Computed values

r2SCAN+rVV10 gives Ge$_2$SeSnTe$_2$ (space group P3m1, #156) a harmonic mean of the directional hole effective masses of 0.170 m_0. DFT (PBEsol) gives Rb4H4TeSSe2 (space group Cm) a harmonic mean of the directional hole effective masses of 0.850 m_0, an isotropic shear modulus μ (Hill approximation) of 4.47 GPa, a Hill-averaged Young's modulus of 11.87 GPa, a Poisson's ratio ν$_H$ in the Hill approximation of 0.326 and a longitudinal sound velocity v$_l$ (polycrystalline) of 2.331 km/s. SG4 predicts that Cl$_6$CsHfRb (space group F$\bar{4}$3m, #216) (remark: doubtful) has a harmonic mean of the directional hole effective masses of 1.947 m_0. DFT-LDA predicts that RbRhS$_2$ (space group R$\bar{3}$m, #166) has a harmonic mean of the directional hole effective masses of 1.062 m_0.